Computed values

Compound	System	Functional	Strain energy per atom [meV atom⁻¹]	Uniaxial tensile stress (negative in compression) [GPa]
double perovskite La2MgGeO6	+3% strain along [11-20], no Poisson relaxation	PET-OMAD-S (machine-learned potential)	6.591	5.929